compound & symmetry & system & method & remark & result \\
\hline
trigonal CsRb2I3 & P-3m1, No. 164 & - & DFT (r2SCAN) & - & formation energy per atom -1.86 eV per atom \\
tetragonal AuPd4 & I4/mmm, No. 139 & - & HSEsol & - & DOS near E_F (about ±0.2 eV) 0.793 states/eV per atom \\
tetragonal CuAl2AsSe2 & I-4m2, No. 119 & - & DFT-PBEsol & - & electron band mass 0.13 m₀ \\
Zr2VAl3 & R-3m & +1.2% uniaxial strain along [0001] & PET-OMat-S (machine-learned potential) & - & lowest ω_opt(Γ) (< 0 if imaginary) 112.7 cm-1 \\
rhombohedral BeCd2ZnTe4 & R3m, No. 160 & - & PBE0+SOC & - & calculated direct band gap 2.217 eV \\
tetragonal BeMgSi2As4 & I-42m, No. 121 & - & DFT-PBEsol & - & electron band mass 0.16 m₀ \\
trigonal Ti3V3C4Si2 & P3m1, No. 156 & - & PET-OMAD-S (machine-learned potential) & without LO-TO splitting & highest optical phonon frequency at Γ 694 cm-1 \\
tetragonal YAlO2S & P4mm, No. 99 & - & rev-vdW-DF2 & - & volume 14.6 Å³/atom \\
rhombohedral PtAgCu3 & R3m, No. 160 & on the lattice of NiAgCu3 & HSE03 & - & calculated band gap E_g 0.00 eV \\
tetragonal Sr3CaS3O & P4/mmm, No. 123 & - & MACE-MPA-0 (machine-learned potential) & - & formation energy per atom -2.17 eV per atom \\
2H-SiC & P63mc & +2.4% uniaxial strain along [1-100] & Tersoff (force field) & - & E_strain 8.264 meV per atom; uniaxial stress (tension positive) 10.63 GPa \\
BiSb3S4TeSe & Cm & - & optPBE-vdW & - & electron band mass 0.31 m₀ \\
triclinic CaZrPbO5 & P-1, No. 2 & - & DFT (r2SCAN) & without LO-TO splitting & highest optical phonon frequency at Γ 704 cm-1 \\
tetragonal SrCuSn2Si & I4mm, No. 107 & - & PET-OMat-S (machine-learned potential) & - & volume 23.6 Å³/atom \\
cubic Mg3CdS4 & P-43m, No. 215 & -2.25% uniaxial strain along [001], other dimensions held & hybrid DFT (HSE06) & - & calculated band gap E_g 3.81 eV \\
rhombohedral Ga2Sb2S3Te3 & R-3m, No. 166 & - & TM & - & DOS near E_F (about ±0.2 eV) 0.216 states/eV per atom \\